DFT results

Calculations on a surface Hf atom (bonded to 6 O, and to C of the adsorbate; 0.8 Å below the adsorbate-free surface's top heavy atom) beside intact adsorbed AlEt3 on clean monoclinic HfO$_2$(-111) slab (surface coverage 0.76 nm⁻²) with PBEsol ΔSCF on r2SCAN+rVV10 geometries (remark: its lab check passed, but had no case like this; its calibration, in a metal, may not carry over; less sure for a transition metal in a compound) yield a Hf 4f7/2 core-electron binding energy (CEBE) from the adsorbate-free substrate's vacuum level on a scale anchored to one measured line of 21.26 eV.